- WTiO4 (Cmmm), at 4 GPa: DFT (PBE) near-Fermi-level density of states (DOS, window half-width ≈ 0.2 eV) 0.580 states/eV per atom
- NiAgCuIn (Pmmm), at the lattice parameters of PtAgCuIn: vdW-DF-cx near-Fermi-level density of states (DOS, window half-width ≈ 0.2 eV) 0.536 states/eV per atom, Fermi-surface average of vF 5.541 10⁵ m/s, maximum local spin moment 0.000 Bohr magnetons
- HfPtS2Te2, sheet, +1.5% uniaxial strain along a shortest lattice vector: DFT (PBE) (remark: doubtful) near-Fermi-level density of states (DOS, window half-width ≈ 0.2 eV) 0.295 states/eV per atom
- In2V2O3S3 (C2), +1.6% (001) biaxial strain: DFT (PBE) near-Fermi-level density of states (DOS, window half-width ≈ 0.2 eV) 0.418 states/eV per atom, electron spin polarization in an energy window around EF 86.73 %, maximum local spin moment 1.397 Bohr magnetons, strain energy 4.107 meV per atom, mean in-plane normal stress in the tension-positive convention 2.356 GPa
- TiTaSiGe (Pmmm), -3% (010) biaxial strain: DFT (PBE) near-Fermi-level density of states (DOS, window half-width ≈ 0.2 eV) 0.443 states/eV per atom, strain energy 37.83 meV per atom, mean in-plane normal stress in the tension-positive convention -13.27 GPa
- PtNi3Al4 (R3): DFT (PBE) near-Fermi-level density of states (DOS, window half-width ≈ 0.2 eV) 0.272 states/eV per atom
- BiTiO3 (Pm-3m), at 6 GPa: WC near-Fermi-level density of states (DOS, window half-width ≈ 0.2 eV) 0.432 states/eV per atom
- RuMoN2 (P-3m1): revPBE near-Fermi-level density of states (DOS, window half-width ≈ 0.2 eV) 0.899 states/eV per atom, Fermi-surface average of vF 3.515 10⁵ m/s, GH 104.7 GPa, isotropic Young's modulus in the Voigt–Reuss–Hill (VRH) scheme 283.0 GPa, second-order elastic constant C11 390.3 GPa, second-order elastic constant C12 264.4 GPa
- Pr2CN2O2 (P-3m1), -0.75% axial strain in the [11-20] direction: DFT (PBEsol) near-Fermi-level density of states (DOS, window half-width ≈ 0.2 eV) 1.693 states/eV per atom, electron spin polarization in an energy window around EF 100 %, maximum local spin moment 1.873 Bohr magnetons, strain energy -0.126 meV per atom, axial stress under uniaxial loading (tensile positive) -0.925 GPa
- V6SiAs (Pm-3), -1.5% axial strain along [001] at fixed cross-section: r2SCAN meta-GGA near-Fermi-level density of states (DOS, window half-width ≈ 0.2 eV) 0.951 states/eV per atom, strain energy 3.275 meV per atom, axial stress under uniaxial loading (tensile positive) -5.507 GPa
- Gd2SeP (R-3m): DFT (PBE) (remark: doubtful) near-Fermi-level density of states (DOS, window half-width ≈ 0.2 eV) 0.527 states/eV per atom
- gray tin (Sn), -0.75% (001) biaxial strain: DFT-LDA near-Fermi-level density of states (DOS, window half-width ≈ 0.2 eV) 0.052 states/eV per atom, strain energy 0.752 meV per atom, mean in-plane normal stress in the tension-positive convention -0.507 GPa
- GeBiGaTe4, 2D sheet, at the lattice parameters of GeBiSbTe4: DFT (PBE) near-Fermi-level density of states (DOS, window half-width ≈ 0.2 eV) 0.306 states/eV per atom
- TiVSi4 (Amm2), +1.5% axial strain in the [001] direction: DFT (PBEsol) near-Fermi-level density of states (DOS, window half-width ≈ 0.2 eV) 0.538 states/eV per atom
- Mn2Ag4GaPb (R-3m): WC near-Fermi-level density of states (DOS, window half-width ≈ 0.2 eV) 0.349 states/eV per atom, electron spin polarization in an energy window around EF -23.53 %, maximum local spin moment 4.119 Bohr magnetons
- Pt3Ge2 (Cmcm), +2.4% uniaxial strain along [010], other dimensions held: DFT (PBEsol) near-Fermi-level density of states (DOS, window half-width ≈ 0.2 eV) 0.404 states/eV per atom, strain energy 6.988 meV per atom, axial stress under uniaxial loading (tensile positive) 5.956 GPa
- Cr3Fe3Sn2 (P-6m2): revTPSS near-Fermi-level density of states (DOS, window half-width ≈ 0.2 eV) 0.630 states/eV per atom, electron spin polarization in an energy window around EF 24.96 %, maximum local spin moment 2.296 Bohr magnetons
- Nb4C2PS (P-6m2), +1.2% biaxial strain in the (0001) plane: PW91 near-Fermi-level density of states (DOS, window half-width ≈ 0.2 eV) 0.409 states/eV per atom
- RuNi (P4/mmm): WC near-Fermi-level density of states (DOS, window half-width ≈ 0.2 eV) 1.377 states/eV per atom, Fermi-surface average of vF 3.699 10⁵ m/s
- RhGe (Pnma): r2SCAN+rVV10 near-Fermi-level density of states (DOS, window half-width ≈ 0.2 eV) 0.449 states/eV per atom
- Cu3In (Pm-3m), on the lattice of Ag3In: rSCAN near-Fermi-level density of states (DOS, window half-width ≈ 0.2 eV) 0.335 states/eV per atom, Fermi-surface average of vF 11.26 10⁵ m/s
- HfScAuGa (F-43m), at the lattice parameters of LuScAuGa: DFT (PBEsol) near-Fermi-level density of states (DOS, window half-width ≈ 0.2 eV) 1.279 states/eV per atom, Fermi-surface average of vF 2.051 10⁵ m/s
- ZnN2 (I4/mmm): DFT (PBEsol) near-Fermi-level density of states (DOS, window half-width ≈ 0.2 eV) 0.560 states/eV per atom, Fermi-surface average of vF 5.496 10⁵ m/s
- MnP-type IrSi (Pnma): DFT (PBE) near-Fermi-level density of states (DOS, window half-width ≈ 0.2 eV) 0.371 states/eV per atom